DFT results

With PBEsol on r²SCAN geometries, we obtain for the recoil ejection of O from the surface of α-quartz SiO2(0001) with 9.7 geminal silanols per nm² (outward normal impulse on the oxygen atom, bound to the surface via 2 silicon neighbors and recessed 1.51 Å from the highest atom, 1.44 nm² simulation cell at 0 K) (remark: not checked against measurements) an unrelaxed removal energy of neutral O (all atoms fixed) of 9.73 eV.

With RPBE on r²SCAN geometries, we obtain for the recoil ejection of NH2 from the surface of aminated monoclinic HfO2(001), with 3.8 bridging NH2 and 3.8 bridging OH per nm² (NH2 with 2 N-Hf bonds to the surface given a translational kick straight out along the normal, its N starting 0.82 Å under the highest atom, in a 1.06 nm² cell at 0 K) (remark: not checked against measurements) an energy to remove a neutral NH2 fragment to infinity without any relaxation of 4.40 eV.